{"compound": "Zr2AuAg", "space_group": "I4/mmm", "method": "HSE", "DOS near EF (about ±0.2 eV) [states/eV per atom]": 0.879, "mean Fermi velocity ⟨vF⟩ [10⁵ m/s]": 5.718}
{"compound": "(11-20) ScCu4P2 surface", "space_group": "R-3m", "system": "film thickness 5.9 Å", "method": "r2SCAN+rVV10", "DOS near EF (about ±0.2 eV) [states/eV per atom]": 0.415}